Calculated properties

Task: estimate the RPBE//rev-vdW-DF2 result for the reaction Ru(cymene)(chd)(g) + 21 CH3OH(g) → Ru(s) + 21 HCHO(g) + 16 CH4(g) (chd: 1,3-cyclohexadiene, cymene: p-cymene) (remark: this method missed its lab check, putting depositions too far uphill).
Answer: electronic energy change of the reaction, ΔE 4.37 eV, ΔG at 200 °C with each gas at 1 bar -8.36 eV, ΔG at 300 °C with each gas at 1 bar -10.44 eV and ΔG at 400 °C with each gas at 1 bar -12.51 eV

Task: estimate the optB88-vdW//rev-vdW-DF2 result for the reaction MoOCl4(g) + 4/3 CH3OH(g) → Mo(s) + 1/3 CO2(g) + CO(g) + 4 HCl(g) + 2/3 H2O(g) (remark: this method missed its lab check, putting depositions too far uphill).
Answer: electronic energy change of the reaction, ΔE 2.88 eV, ΔG at 200 °C with each gas at 1 bar 0.09 eV, ΔG at 300 °C with each gas at 1 bar -0.40 eV and ΔG at 400 °C with each gas at 1 bar -0.88 eV

Q: What does RPBE//rev-vdW-DF2 give for the reaction Rh(C2H4)2(acac)(g) + 3/2 N2H4(g) → Rh(s) + 2 C2H4(g) + 3 HCN(g) + 2 CO(g) + 5 H2(g) (acac: acetylacetonate) (remark: this method missed its lab check, putting depositions too far uphill)?
A: The electronic energy change of the reaction, ΔE is 5.60 eV, the ΔG at 200 °C with each gas at 1 bar is -2.41 eV, the ΔG at 300 °C with each gas at 1 bar is -3.76 eV and the ΔG at 400 °C with each gas at 1 bar is -5.12 eV.

Task: estimate the RPBE//rev-vdW-DF2 result for the reaction Ti(CH3)2Cp2(g) + 2 SiH3CH3(g) → TiSi2(s) + 14/5 CpH(g) + 28/5 H2(g) (remark: this method missed its lab check, putting depositions too far uphill).
Answer: electronic energy change of the reaction, ΔE 2.66 eV, ΔG at 200 °C with each gas at 1 bar -0.97 eV, ΔG at 300 °C with each gas at 1 bar -1.60 eV and ΔG at 400 °C with each gas at 1 bar -2.22 eV

Q: What does optB88-vdW//rev-vdW-DF2 give for the reaction IrH(PF3)4(g) + 1/2 HCOOH(g) → Ir(s) + 4 PF3(g) + 1/2 HCHO(g) + 1/2 H2O(g) (remark: this method missed its lab check, putting depositions too far uphill)?
A: The electronic energy change of the reaction, ΔE is 2.16 eV, the ΔG at 200 °C with each gas at 1 bar is -0.74 eV, the ΔG at 300 °C with each gas at 1 bar is -1.29 eV and the ΔG at 400 °C with each gas at 1 bar is -1.83 eV.